Simulation summary

Formula	System	Theory	Remark	Result
unsupported 5-cation-layer ZrO2 (011) slab cleaved from the centrosymmetric orthorhombic Pbcn phase	pristine surface, indexed using lattice parameters 5.0, 5.6 and 5.2 Å	r2SCAN+rVV10	not checked against measurements; the Pbcn crystal isn't quite a minimum; it may have no barrier to the lower form; only metastable	average Bader charge on the cations of cation plane 1, counting inwards from the surface (mean of the two sides) 2.57 e; average Bader charge on the cations of cation plane 2, counting inwards from the surface (mean of the two sides) 2.65 e; average Bader charge on the cations of cation plane 3, counting inwards from the surface (mean of the two sides) 2.68 e
vacuum-separated HfO2 (101) slab containing 8 cation planes and constructed from the non-centrosymmetric orthorhombic structure (space group Pca2_1)	unpassivated film, in-plane lattice biaxially strained by -3%, c is the polar axis, surface names follow its pre-relaxation polarization	r2SCAN+rVV10	not checked against measurements; the film left that phase as it relaxed, and what it became depends on the search	average cation Bader charge in cation layer 1 (counted from the positive polar surface) 2.59 e; average cation Bader charge in cation layer 2 (counted from the positive polar surface) 2.65 e; average cation Bader charge in cation layer 3 (counted from the positive polar surface) 2.66 e; average cation Bader charge in cation layer 4 (counted from the positive polar surface) 2.66 e; average cation Bader charge in cation layer 5 (counted from the positive polar surface) 2.66 e; average cation Bader charge in cation layer 6 (counted from the positive polar surface) 2.66 e
unsupported 8-cation-layer Hf0.5Zr0.5O2 (112) slab cleaved from the tetragonal P42/nmc phase	1 peroxo-type O adatom(s) per 37 Å² surface cell on each side, layer-by-layer Hf/Zr ordering, indices of the 3.6 × 3.6 × 5.2 Å bulk cell	r2SCAN+rVV10	not checked against measurements	average Bader charge on the cations of cation plane 1, counting inwards from the surface (mean of the two sides) 2.61 e; average Bader charge on the cations of cation plane 2, counting inwards from the surface (mean of the two sides) 2.65 e; average Bader charge on the cations of cation plane 3, counting inwards from the surface (mean of the two sides) 2.69 e; average Bader charge on the cations of cation plane 4, counting inwards from the surface (mean of the two sides) 2.67 e